r2SCAN+D3(BJ) gives neutral I(i) in Ra2AsI (space group R-3m) (calculated in a cell of 28 atoms) a net spin magnetic moment per cell of 1 Bohr magnetons.

EAM (force field) gives CuAg3Al3 (space group R3) a bulk modulus of 120 GPa.

PBEsol gives a (110)-oriented surface of MnPt3Cu (space group Cmcm) (film 7.6 angstroms in thickness) (remark: not the ground state) a DOS within ~0.2 eV of EF of 0.870 states/eV per atom, a spin polarization near EF of 24.45 % and a max. atomic spin moment ms of 3.861 Bohr magnetons.

PBEsol gives a (11-20)-oriented surface of CoPd2Ni (space group R3m) (film 5.3 angstroms in thickness) a workfunction of 4.74 eV.

r²SCAN predicts that neutral Vac(Te) (site 5 of 5) in Mo2V2S3Te5 (space group P3m1) (36-site supercell, all Δμ = 0 relative to the elemental phases) (remark: doubtful: it includes the strain energy of another functional's geometry) has a formation energy E_f of 0.10 eV.

HSE06 predicts that Ga substituting for In (site 1 of 3) in In6AlSb7 (space group I-4m2) (1 in 12) has a computed widest DOS gap near the Fermi level EF of 0.503 eV and a computed E_gap (HOMO-LUMO) of 0.503 eV.

HSE06 gives YbNi2P2 (space group I4/mmm) a DOS within ~0.2 eV of EF of 0.304 states/eV per atom.

r²SCAN predicts that Cu3Sc2AlSiSe8 (space group P-4) has an enthalpy of formation of -0.90 eV per atom.

r2SCAN+SOC predicts that a (101)-oriented surface of Sc3PdGa2 (space group P4/mmm) (film 12.6 angstroms in thickness) has a workfunction of 3.46 eV.

r²SCAN gives the (100) surface of ZnInNO (space group Pca21) (14.7 Å film) a conduction band minimum below the vacuum level of 4.89 eV.

HSE06 gives neutral Pd(Mg) in Mg3Y3PdCuAl (space group P3) (27-site supercell, all Δμ = 0 relative to the elemental phases) (remark: doubtful: it includes the strain energy of another functional's geometry) a formation energy E_f of -1.01 eV.

optB88-vdW gives a (100)-oriented surface of Ag3In (space group I4/mmm) (film 8.3 angstroms in thickness) (remark: doubtful: it includes the strain energy of another functional's geometry) a surface energy γ of 0.99 J/m2.